DFT results

At the r²SCAN+rVV10 level, I-42d CaGeN2(001) on P63mc GaN(11-20) shows a work of separation of 3.30 J/m², a shortest distance across of 1.88 Å and an interface dipole of -2.35 eV. At the r²SCAN+rVV10 level, Pm$\bar{3}$m ScPd$_3$ (110) on C2/m TaAs$_2$ (20$\bar{1}$) shows a work of separation of 2.73 J/m², a shortest distance across of 2.30 Å and a contact potential of -0.630 eV. At the r²SCAN+rVV10 with HSE06 band edges level, Fm$\bar{3}$m Cu (111)/Pna2$_1$ MgSiN$_2$ (100) (remark: this method failed a lab check: a barrier's change between two metals on one substrate) shows an electron barrier of 3.16 eV and a hole barrier of 2.42 eV. According to r²SCAN+rVV10, P6$_3$/mmc BN (0001) on R3m GeTe (11$\bar{2}$0) has a work of separation of 0.290 J/m², a shortest distance across of 3.57 Å and an interface dipole of -0.250 eV.